{"compound": "BaAgInSe3", "space_group": "P21/m", "system": "electrons", "method": "r2SCAN + SOC", "remark": "The undoped crystal's own electrons and holes change the coefficient by 10 μV/K or more up to 10¹⁸ per cm³ at 900 K, and the second set's often at heavier doping and lower temperature too. Those values hang on the gap, and on giving electrons and holes the same relaxation time. r2SCAN usually makes a gap too narrow. HSE06 gives these bands a gap of 1.30 eV", "highest power factor normalised by the relaxation time at 300 K [×10¹⁰ W/(m K² s)]": 4.5, "highest power factor normalised by the relaxation time at 600 K [×10¹⁰ W/(m K² s)]": 15, "highest power factor normalised by the relaxation time at 900 K [×10¹⁰ W/(m K² s)]": 26}
{"compound": "triclinic ZnIn3AsTe4", "space_group": "P1, no. 1", "method": "r2SCAN+rVV10 and r2SCAN", "centre wavenumber of the strongest Raman band [cm^-1]": 90, "integrated intensity of the strongest Raman line as a percentage of the total": 44, "scattering efficiency of the most intense Raman band [×10⁻⁹ per cm per sr]": 13000, "spectrally integrated Raman efficiency (all bands) [×10⁻⁹ per cm per sr]": 30000, "average electronic dielectric constant": 9.39}